compound; symmetry; theory; remark; heat of formation [eV per atom]
La₂Ru₄ZnSi₃; P4̄m2, no. 115; DFT-PBEsol; -; -0.63
CaLiAuAl; Cmc2₁, no. 36; optB88-vdW; doubtful: it includes the strain energy of another functional's geometry; -0.61
Nb₂Co; I4/mmm, no. 139; PET-OMat-S (machine-learned potential); -; 0.00
NbAl₂; P2/m, no. 10; DFT-HSE06; doubtful: it includes the strain energy of another functional's geometry; -0.29